Computed values

| crystal | space group | case | theory | remark | computed band gap [eV] | measured |
|---|---|---|---|---|---|---|
| Al5NiFe4 | P4/mmm | (110) surface plane, slab thickness = 8.1 Å | r2SCAN | - | 0.00 | - |
| BeK2Rb2As2 | - | thin film exposing the (11-20) face, ≈8-Å-thick layer with the outermost Be substituted by Fe, indices in the ordered crystal's lattice basis | HISS | - | 0.83 | - |
| Sn2Al3RuSc3 | P-62m | - | HISS | - | 0.00 | - |
| Al2BAs3 | Imm2 | (010) surface plane, slab thickness = 5.7 Å | HSE12 | - | 0.91 | - |
| Al4GaN5 | I-4 | (100) surface plane, slab thickness = 13.9 Å | HSEsol | - | 1.96 | - |
| Sn2W4TeS7Se4 | P1 | - | rev-vdW-DF2 | - | 0.00 | - |
| BaPt4Si4 | - | (100) film, about 13 Å thick (on the ordered crystal's own axes) | r2SCAN | - | 0.00 | - |
| PtIrSr2Si2 | P-4m2 | - | PBEsol | - | 0.00 | - |
| Ga5PAs3Sb | Imm2 | (010) surface plane, slab thickness = 6.1 Å | HSE03 | - | 0.34 | - |
| Pd2TeSe2S | P21 | (100) surface plane, slab thickness = 6.1 Å | HSE06 | - | 1.47 | - |
| Co4PdNi | P-6m2 | (11-20) surface, 6.3 Å film | r2SCAN | - | 0.00 | - |
| Al3InAs4 | Pmm2 | - | HSE06 | - | 1.99 | - |
| MgGeSb2 | P3m1 | (11-20) surface plane, slab thickness = 4.4 Å | WC | - | 0.84 | - |
| PbCO3 | R32 | - | HSE06 | - | 4.49 | PbCO3 (Pnma): band gap = 4.4 eV |
| Au3Sr | R-3m | (11-20) surface plane, slab thickness = 11.7 Å | r2SCAN | - | 0.00 | - |
| Sc2FeSiGe | Imm2 | - | HISS | - | 0.00 | - |
| GaPtZr | P-62m | - | HSE06 | - | 0.00 | - |
| Hf3Co2Si4 | C2/m | - | HSE03 | - | 0.00 | - |
| Rh2NdB2C | I4/mmm | (100) surface plane, slab thickness = 3.8 Å | PBEsol+DMFT | 4f levels left out | 0.00 | - |
| Ag3CuCa4Te4F4 | I-42m | - | SOGGA11-X | - | 3.94 | - |
| NiCr4V5 | P4/mmm | (110) surface plane, slab thickness = 4.1 Å | HSEsol | - | 0.00 | - |
| Rb2ZrCl2I4 | C2/m | (001) surface, 6.4 Å film | HSE06 | - | 3.00 | - |
| HfTiGe | P-62m | (10-10) surface, 12.1 Å film | HSE06 | - | 0.00 | - |
| HfTa3C2As2 | P3m1 | - | HSE06 | - | 0.00 | - |